Calculated properties

Lu2ReRu3Al2 [Pn-3m, #224]
functional: DFT (r2SCAN)
density: 11.71 g/cm³
energy above competing phases: 289 meV/atom
cohesive energy: 5.56 eV/atom
states at Fermi level: 0.90 per eV per atom

LiNiPO4 [Imma, #74]
functional: r2SCAN+U
magnetic moment: 0.0 μB per atom